When the gas-phase dissociative electron attachment e⁻ + 1,3-C4H6 → CH2CHCCH2⁻ + H (parent molecule: 1,3-butadiene) is calculated with B2GP-PLYP-D3(BJ)//ωB97X-D3(BJ) (remark: not checked against measurements), the thermochemical threshold energy at 0 K is 3.52 eV.

We ran DFT-HSE06 on copper at a substitutional site in diamond cubic silicon (Fd-3m, #227) (charge +1, spin 1, about C3v symmetry, nucleus: Si with 4 Si at 2.35 to 2.36 Å, 3.85 Å from the atom with the most spin, mean of 6 alike) (remark: the ground state is unsure; the isotropic part lacks core polarization) and found that its principal ²⁹Si hyperfine value (smallest in size) is -0.28 MHz, its principal ²⁹Si hyperfine value (middle in size) is -0.78 MHz and its principal ²⁹Si hyperfine value (largest in size) is -7.37 MHz.

We ran DD-PBE0 on the F_O defect in a-In-Ga-O (In/Ga = 2/1) (at an O site originally bonded to Ga at 1.86 Å, Ga at 1.94 Å, In at 2.26 Å, Fermi level at the conduction band minimum, against ½F2 and ½O2) (remark: a learned potential made the glass; not checked against measurements; one site in one model) and found that its formation energy (charge +1) is -0.60 eV.

We ran transition-state theory on rev-vdW-DF2//r2SCAN+rVV10 on the reaction C6H6N* + H2O → aniline + OH* at a full inhibitor layer of aniline (bound by aniline + OH* → C6H6N* + H2O; 4.2 per nm²) on Cu2O(100) model of the Cu native oxide, with 5.6 bridging OH sites per nm² (1.43 nm² cell, gas at 10 Pa) (remark: r2SCAN+rVV10 missed its lab check on layers' densities and losses; a higher saddle may lie on the way; an unconfirmed saddle; the top comes before the co-reactant splits; with estimated vibrations) and found that its Arrhenius activation energy of the reaction from the adsorbed state (250 °C) is 1.33 eV, its log10 of the rate constant of the reaction from the adsorbed state in s⁻¹ (250 °C) is 1.8 and its log10 of the reaction probability per collision (250 °C) is -11.3.

We ran scalar-relativistic r2SCAN on an isolated Pt⁰–Pb⁰ atom pair (lowest electronic state found, spin-unrestricted) and found that its expectation value of S² (1 Å apart) is 2.01, its expectation value of S² (1.1 Å apart) is 2.01, its expectation value of S² (1.2 Å apart) is 2.01, its expectation value of S² (1.3 Å apart) is 2.01, its expectation value of S² (1.4 Å apart) is 2.01 and its expectation value of S² (1.5 Å apart) is 2.01.

When the reaction MoO2Cl2 → MoO2Cl* + Cl* at a full inhibitor layer of butylphosphonic acid (bound by BuPO3H2 → PC4H10O3* + ½ H2; 5.9 per nm²), less one molecule per cell, on bare Mo(110) (1.54 nm² cell, gas at 10 Pa) is calculated with transition-state theory on optB88-vdW//r2SCAN+rVV10 (remark: not checked against measurements; from a constrained structure, not a true saddle; the adsorbed precursor is ionized, so this holds only at about one per cell; the reference layer relaxed to a lower form; the top may be a constrained point on the way into the layer; with estimated vibrations), the Arrhenius activation energy of the reaction from the adsorbed state (400 °C) is 1.83 eV, the log10 of the rate constant of the reaction from the adsorbed state in s⁻¹ (400 °C) is -1.9 and the log10 of the forward rate per site in s⁻¹, ignoring the reverse reaction (400 °C) is -6.3.

When a Zn atom (bonded to 4 O; to 5 O without the defect; 2.25 Å from the defect) at an O vacancy (charge 0; the missing O was bonded to 1 In, 1 Ga and 2 Zn; nearest metals In at 1.5 Å, Zn at 2.2 Å, Zn at 2.3 Å, Ga at 2.7 Å and Zn at 3.5 Å) in amorphous InGaZnO_x (In/Ga/Zn molar ratio 1/1/2) is calculated with HSE06 on r2SCAN geometries (remark: such values missed their lab check; a learned potential made the glass), the quadrupole coupling C_Q of ⁶⁷Zn is -22.7 MHz.

When the reaction O-[C6H12BO2]* + MoCl5 → O-MoCl4* + [C6H12BO2]Cl at a full inhibitor layer of pinacolborane (bound by HBpin + H* → BC6H12O2* + H2; 2.8 per nm²), less one molecule per cell, on a-SiO2 with an OH site density of 4.1 sites/nm² (1.45 nm² cell, gas at 10 Pa) is calculated with transition-state theory on optB88-vdW//r2SCAN+rVV10 (remark: not checked against measurements; one patch of a glass that a learned potential made; the slab has a lower form; with estimated vibrations), the log10 of the net rate per site in s⁻¹, ignoring competing reactions (250 °C) is -9.7, the log10 of the net rate per site in s⁻¹, ignoring competing reactions (400 °C) is -7.7 and the log10 of the net rate per site in s⁻¹, ignoring competing reactions (550 °C) is -6.4.

When an O atom (bonded to 2 In and 1 Ga; to 3 In and 1 Ga without the defect; 1.84 Å from the defect) at interstitial H (charge -1; as a hydroxyl; nearest metals In at 2.5 Å, Zn at 2.6 Å, In at 2.6 Å, Ga at 2.8 Å and Zn at 2.8 Å) in a-InGaZnO4 obtained at a quenching rate of 3 K ps⁻¹ is calculated with DFT-r2SCAN (remark: not checked against measurements; a learned potential made the glass; it may ionize in a larger cell; metals trap two of the electrons, and in HSE06 such forms are almost never as stable as charge +1; without the cell's charged background, about 0.2 eV higher per unit of positive charge; with the core hole its sign may differ), the initial-state O 1s binding-energy shift (relative to its element's mean in the defect-free film) is -0.11 eV and the initial-state O 1s binding-energy shift (relative to the same atom without the defect) is -0.32 eV.

When gaseous Zn(SMe) (name: (methanethiolato)zinc) is calculated with CCSD(T)//ωB97X-D3(BJ) (remark: not checked against measurements), the vertical ionization energy is 7.81 eV, the adiabatic ionization energy is 7.76 eV, the vertical electron affinity is 1.51 eV, the adiabatic electron affinity is 1.71 eV and the anion vertical detachment energy is 1.99 eV.

When the reaction Zn(OiPr)* + iPrOH(g) → Zn(OiPr)2* + H* (on O) at a top Zn atom (originally bonded to 3 O) on bare wurtzite ZnO(10-10) (1.34 nm² cell) is calculated with ωB97M-V//r2SCAN+rVV10 (remark: not checked against measurements), the reaction energy of the ligand's uptake is -1.71 eV.

When an In atom (neighbours O at 2.07, 2.11, 2.11 and 2.16 Å; nearest metal Zn at 3.16 Å; 2.31 Å from the defect) at an O vacancy (charge +2; the missing O was bonded to 3 In and 1 Ga; nearest metals Ga at 2.2 Å, In at 2.3 Å, In at 2.4 Å, In at 2.5 Å and Zn at 3.2 Å) in amorphous InGaZnO_x (In/Ga/Zn molar ratio 3/1/2) is calculated with HSE06 ΔSCF on r2SCAN geometries (remark: not checked against measurements; a learned potential made the glass; without the cell's charged background, about 0.2 eV higher per unit of positive charge), the core-level In 3d binding-energy shift (relative to its element's mean in the defect-free film) is 0.75 eV.